r2SCAN+rVV10 gives HoRh in Pm-3m (remark: 4f moments left out) a magnetic moment of 0.00 Bohr magnetons per atom.